First-principles data

We ran HSE06-D3(BJ)//r2SCAN+rVV10 on the reaction AlBr2* + F* → Al vacancy + AlFBr2(g) at a top Al atom (originally bonded to 5 F) on α-AlF₃ (112̄0) (1.39 nm² cell) (remark: not checked against measurements; a state may be metastable) and found that its etch product desorption energy is 3.35 eV.
We ran RPBE//r2SCAN+rVV10 on the reaction ZrCl3* + F* → Zr vacancy + ZrFCl3(g) at a top Zr atom (originally bonded to 6 F; already out on the surface, 6.4 Å from its lattice site) on fluorinated (1̄11)-oriented slab of monoclinic ZrO₂ with 18.0 × 10¹⁴ fluorine atoms per cm² (in a rebuilt form of the surface, 1.33 nm² cell) (remark: not checked against measurements; the surface has many rebuilt forms, and lower ones may exist; the surface is metastable, as it has a lower form) and found that its etch product desorption energy is 0.60 eV.
When the reaction Fe(hfac)2* → Fe vacancy + Fe(hfac)2(g) at a top Fe atom (originally bonded to 5 Cl) on FeCl2(10-14) (1.50 nm² cell) is calculated with r2SCAN+rVV10 (remark: not checked against measurements; includes a rearrangement of the surface; the vacancy's form may be peculiar to r2SCAN+rVV10), the etch product desorption energy is 1.21 eV.
We ran r2SCAN+rVV10 on the reaction Co(N2H4)* + 2 Cl* → CoCl2(N2H4)(g) at the added Co atom (originally bonded to 4 Cl) on CoCl2(10-14) with one added CoCl2 unit (1.49 nm² cell) (remark: not checked against measurements) and found that its etch product desorption energy is 2.22 eV.
We ran ωB97M-V//r2SCAN+rVV10 on the reaction Hf(CF3COO)3* + Cl* → Hf vacancy + HfCl(CF3COO)3(g) at a top Hf atom (originally bonded to 4 O and 3 Cl) on Cl-terminated m-HfO₂(1̄11) (9.2 Cl nm⁻²) (1.31 nm² cell) (remark: not checked against measurements; includes the strain of a crowded layer; may include a rearrangement of the surface) and found that its etch product desorption energy is 3.57 eV.
When the reaction SnI4* → Sn vacancy + SnI4(g) at a top Sn atom (originally bonded to 6 F) on SnF₄ (001) (1.65 nm² cell) is calculated with rev-vdW-DF2//r2SCAN+rVV10 (remark: not checked against measurements; a state may be metastable), the etch product desorption energy is 1.46 eV.
We ran RPBE//r2SCAN+rVV10 on the reaction Ga(CF3COO)3* → Ga vacancy + Ga(CF3COO)3(g) at a top Ga atom (originally bonded to 3 F and 2 O) on fluorinated β-Ga2O3(010), with 11.6 F per nm² (1.37 nm² cell) (remark: not checked against measurements; a state may be metastable; the surface is metastable, as it has a lower form) and found that its etch product desorption energy is 1.03 eV.
We ran rev-vdW-DF2//r2SCAN+rVV10 on the reaction Zn(PMe3)* + 2 F* → ZnF2(PMe3)(g) at the added Zn atom (originally bonded to 5 F) on (110) surface of ZnF₂ with one extra ZnF₂ unit (1.65 nm² cell) (remark: not checked against measurements; a state may be metastable) and found that its etch product desorption energy is 2.75 eV.